Calculated properties

r²SCAN run on low-density amorphous InGaZnO4 (5.24 g/cm³), In atom (bonded to 5 O; 3.21 Å from the defect) at an O vacancy holding one H (charge +1; as H on metal; the missing O was bonded to 2 In and 1 Ga; nearest metals In at 2.0 Å, Ga at 2.0 Å, In at 2.1 Å, Ga at 3.0 Å and In at 3.5 Å) (remark: such values missed their lab check, which had only other elements; a learned potential made the glass) finished: ¹¹⁵In NQCC (C_Q) = 221 MHz, η (EFG) = 0.70
LAK on r2SCAN geometries run on amorphous In-Zn mixed oxide with a molar In-to-Zn ratio of 1:1, In atom (bonded to 5 O; 2.68 Å from the defect) at interstitial H (charge -1; as a hydroxyl; nearest metals Zn at 2.5 Å, In at 2.6 Å, In at 2.7 Å, Zn at 2.8 Å and In at 2.8 Å) (remark: such values missed their lab check, which had only other elements; a learned potential made the glass; it may ionize in a larger cell; metals trap two of the electrons, and in HSE06 such forms are almost never as stable as charge +1; includes a lasting rearrangement of the glass) finished: ¹¹⁵In NQCC (C_Q) = 135 MHz